1. OH-terminated α-Al₂O₃(0001) with 15.3 bridging OH nm⁻², loss peak (mostly the O-H stretch of OH bonded to two Al; the lower in wavenumber of 2 such) in the infrared difference spectrum (after less before, reacting groups only, field normal to the surface, 20 cm-1 line width) of the step O-H* + Ru(EtCp)2 → O-Ru(EtCp)* + EtCpH, cell covering 1.4 square nanometres: r2SCAN+rVV10 (remark: not checked against measurements; the product may have lower forms) infrared intensity lost (per cell, as that of one line of the same height) 1.2 km/mol
2. low-cristobalite SiO₂(101) (single-silanol coverage: 4.9 nm⁻²), loss peak (mostly the O-H stretch of weakly hydrogen-bonded OH bonded to Si) in the infrared difference spectrum (after less before, reacting groups only, field normal to the surface, 20 cm-1 line width) of the step O-SiH2I* + H2O → O-SiH2(OH)* + HI (earlier: SiH2I2 binds at O-H and loses I as HI), cell covering 1.6 square nanometres: r2SCAN+rVV10 (remark: not checked against measurements; the product may have lower forms) infrared intensity lost (per cell, as that of one line of the same height) 130 km/mol
3. Si(110) slab with H atoms on the remaining surface sites, loss peak (mostly the Si-H stretch of SiH bonded to three Si) in the infrared difference spectrum (after less before, reacting groups only, field normal to the surface, 20 cm-1 line width) of the step GeCl4(g) → GeCl3* + Cl* (at two bonded surface atoms (bare Si and bare Si)), cell covering 1.3 square nanometres: r2SCAN+rVV10 (remark: not checked against measurements; the product may have lower forms) infrared intensity lost (per cell, as that of one line of the same height) 29 km/mol